Simulation summary

With r2SCAN with spin-orbit coupling, we obtain for LiBa<sub>2</sub>ScPb<sub>2</sub> (P-4m2) an E<sub>inv</sub> (r2SCAN, negative for inverted bands) of 0.16 eV. Calculations on PbP (R3m) with r2SCAN with spin-orbit coupling yield an E<sub>inv</sub> (r2SCAN, negative for inverted bands) of 0.40 eV. With r2SCAN with spin-orbit coupling, we obtain for PbSb<sub>2</sub>Te<sub>4</sub> (R-3m) an E<sub>inv</sub> (r2SCAN, negative for inverted bands) of -0.13 eV. With r2SCAN with spin-orbit coupling, we obtain for stannite-type Cu<sub>2</sub>HgSiTe<sub>4</sub> an E<sub>inv</sub> (r2SCAN, negative for inverted bands) of 0.20 eV. Calculations on CaGa2As2 (R-3m) with r2SCAN with spin-orbit coupling yield an E<sub>inv</sub> (r2SCAN, negative for inverted bands) of 0.10 eV. With r2SCAN with spin-orbit coupling, we obtain for ThCuAsO (P4/nmm) an E<sub>inv</sub> (r2SCAN, negative for inverted bands) of -0.16 eV. With r2SCAN with spin-orbit coupling, we obtain for RaPb2Bi2Sb2 (R-3m) an E<sub>inv</sub> (r2SCAN, negative for inverted bands) of -0.93 eV. With r2SCAN with spin-orbit coupling, we obtain for TlCa<sub>2</sub>BiS<sub>4</sub> (Cmmm) an E<sub>inv</sub> (r2SCAN, negative for inverted bands) of -0.03 eV. With r2SCAN with spin-orbit coupling, we obtain for Pb<sub>2</sub>PoSe (R-3m) an E<sub>inv</sub> (r2SCAN, negative for inverted bands) of 0.13 eV. With r2SCAN with spin-orbit coupling, we obtain for inverse perovskite Sr<sub>3</sub>PbO an E<sub>inv</sub> (r2SCAN, negative for inverted bands) of -0.32 eV. Calculations on SnPo (R-3m) with r2SCAN with spin-orbit coupling yield an E<sub>inv</sub> (r2SCAN, negative for inverted bands) of -0.79 eV. Calculations on CuPt-ordered In<sub>0.5</sub>Ga<sub>0.5</sub>As with r2SCAN with spin-orbit coupling yield an E<sub>inv</sub> (r2SCAN, negative for inverted bands) of 0.08 eV. With r2SCAN with spin-orbit coupling, we obtain for TlIrCl<sub>6</sub> (R-3m) an E<sub>inv</sub> (r2SCAN, negative for inverted bands) of 0.53 eV. With r2SCAN with spin-orbit coupling, we obtain for ThGeTe (I4/mmm) an E<sub>inv</sub> (r2SCAN, negative for inverted bands) of -0.23 eV. Calculations on ThAs2 (Pnma) with r2SCAN with spin-orbit coupling yield an E<sub>inv</sub> (r2SCAN, negative for inverted bands) of 0.22 eV.